Simulation summary

## Ir5Pt (space group P4/mmm), (110) surface, 3.8 Å film
r²SCAN+SOC results
work function: 5.74 eV

## Cu4 Y1 Zn2 (space group I4/mmm), (100)-oriented surface, t_film = 9.5 Å
r²SCAN+SOC results
work function: 4.18 eV

## BaPd2Ge (space group P63/mmc), (11-20) surface, 6.6 Å film
BLYP results
work function: 2.32 eV

## In1 P1 Sr1, (100) surface slab, ~7 Å thick, indexed on the ordered crystal's axes, outermost Sr replaced by Ca
BEEF-vdW results
work function: 4.22 eV